First-principles data

[r2SCAN on r2SCAN+rVV10 geometries] amorphous SiO2 (low density), one Cl2 molecule, one amorphous cell, at its Si9O9 ring bottleneck, nearest atom 2.82 Å from the center in the gas-free matrix, minimum penetrant–matrix distance Cl–O 2.96 Å (remark: not checked against measurements; the glass is a bond-switching model): permeation barrier (highest point on the lowest-barrier path through the glass, relative to the free gas) = 0.30 eV, migration barrier from the lowest-energy site to the highest saddle point on the most favorable path through the glass = 0.46 eV
[r2SCAN+rVV10] Si27C18O45H54 model of porous organosilicate glass (SiCOH) with two methyls for every three silicon atoms, one HCl molecule, at the bottleneck of one simulation cell, centered 3.18 Å from the nearest atom of the unperturbed glass, shortest guest–host contact H···H 2.12 Å (remark: not checked against measurements; the glass is a bond-switching model; the top is approximate, as no saddle converged): permeation barrier (highest point on the lowest-barrier path through the glass, relative to the free gas) = -0.20 eV, migration barrier from the lowest-energy site to the highest saddle point on the most favorable path through the glass = 0.24 eV, ZPVE contribution to the permeation energy barrier = 0.03 eV